Simulation summary

r²SCAN on HSE06 geometries gives a divacancy (V2) in c-Si (charge -1, spin 1/2, about Cs symmetry, nucleus: Si with 3 Si at 2.34 to 2.35 Å, with the most spin) (remark: the ground state is unsure; may not be the lowest state of this charge; may be spin-contaminated; not the lowest state that a search found) a spin density integrated over the atom's Voronoi cell of 0.386 electrons.